Calculated properties

- HfZrSiGeO8 [I-4m2]: vdW-DF3-opt2 electron effective mass m* 0.75 m0
- potassium oxide K2O [Pnma]: r2SCAN electron effective mass m* 0.40 m0
- Cu2Al2TeSeS2 [P1]: PBEsol electron effective mass m* 0.18 m0
- barium hafnium platinum oxide Ba2HfPtO6 [Fm-3m]: r2SCAN (remark: doubtful) electron effective mass m* 0.47 m0
- BaCaZnBi2 intermetallic [Cmc21]: r2SCAN electron effective mass m* 0.26 m0
- strontium nickel hydride SrNiH6 [R-3m]: r2SCAN electron effective mass m* 0.44 m0
- LaAgMo2O8 [I-4]: MGGAC electron effective mass m* 1.67 m0
- In2GeF4 [I4/mmm]: r2SCAN+rVV10 electron effective mass m* 0.25 m0
- cesium lutetium oxide CsLuO2 [P63/mmc]: r2SCAN+D3(BJ)-ATM electron effective mass m* 0.45 m0
- Ca2Zn3CdSe4Te2 [P1]: r2SCAN+D3(BJ) electron effective mass m* 0.18 m0
- cesium magnesium tin silicide Cs4Mg2SnSi [Amm2]: SCAN electron effective mass m* 0.23 m0
- Zn2GeSiSbAs3 [P1]: r2SCAN electron effective mass m* 0.16 m0
- Al5P3AsSb [R3m]: r2SCAN+SOC (remark: doubtful: the gap is so narrow that the bands may be inverted) electron effective mass m* 0.34 m0
- Sn2F3Cl [Cmcm]: r2SCAN electron effective mass m* 0.56 m0
- Cs3BS3 [P63/m]: PBEsol electron effective mass m* 0.63 m0
- strontium tungsten oxide Sr3W2O9 [R-3m]: PBEsol electron effective mass m* 0.72 m0
- Cd3ZnSTe3 [R3m]: PBEsol (remark: doubtful: the gap is so narrow that the bands may be inverted) electron effective mass m* 0.06 m0
- Hg2Zn2Se3Te [R3m]: mTASK electron effective mass m* 0.07 m0
- CdZn3SeTeS2 [Amm2]: PBEsol electron effective mass m* 0.11 m0
- ordered Mg0.5Hg0.5S [R-3m]: PBEsol+D3(BJ) electron effective mass m* 0.26 m0
- InFBrI [R3m]: r2SCAN+D3(BJ) electron effective mass m* 0.21 m0
- gallium vanadium oxide GaVO4 [I41/a]: HISS electron effective mass m* 1.94 m0
- lead cadmium tin selenide Pb2CdSnSe4 [R-3m]: AM05 electron effective mass m* 0.12 m0
- ZnCd5Se2Te4 [P3m1]: PBEsol (remark: doubtful: the gap is so narrow that the bands may be inverted) electron effective mass m* 0.05 m0
- Lu2S2Te [Immm]: TASK (remark: doubtful) electron effective mass m* 0.66 m0
- Cs2BaCaZnSe4 [Cm]: PBEsol electron effective mass m* 0.29 m0
- KC2O2 [C2/m]: PBEsol electron effective mass m* 3.94 m0
- barium magnesium arsenide Ba2MgAs2 [Cmc21]: r2SCAN electron effective mass m* 0.43 m0
- rubidium lithium platinum fluoride RbLiPtF6 [P312]: SOGGA (remark: doubtful) electron effective mass m* 6.68 m0
- sodium iridium sulfide NaIrS2 [R-3m]: vdW-DF3-opt1 electron effective mass m* 0.36 m0
- Ag2LuGaSe2Te2 [C2]: PBEsol electron effective mass m* 0.17 m0
- LuAgSeTe [R-3m]: r2SCAN+SOC electron effective mass m* 0.50 m0